First-principles data

| compound | symmetry | case | theory | strain perpendicular to the (0001) plane [%] |
|---|---|---|---|---|
| rhombohedral PtTe | R-3m | +2% biaxial strain in the (0001) plane | PBE+D3(BJ) | -2.384 |
| AlGa3O6 | R3 | +2% biaxial strain in the (0001) plane | DFT-PBE | -1.245 |
| hexagonal La2O3 | P-3m1 | -3% biaxial strain in the (0001) plane | DFT-PBEsol | 3.868 |
| Ti4MoN5 | R-3m | -2% biaxial strain in the (0001) plane | DFT-PBE | 1.667 |
| δ′-NbN | P63/mmc | +1% biaxial strain in the (0001) plane | DFT-r2SCAN | -0.495 |
| Sc4AlN5 | R-3m | +2% biaxial strain in the (0001) plane | DFT-PBE | -0.787 |
| rhombohedral ordered In₀.₅Ga₀.₅S | R3m | -1% biaxial strain in the (0001) plane | PBE+D3(BJ) | 0.572 |
| trigonal Cl₃K₂Na | P-3m1 | +0.75% biaxial strain in the (0001) plane | DFT-PBEsol | -0.702 |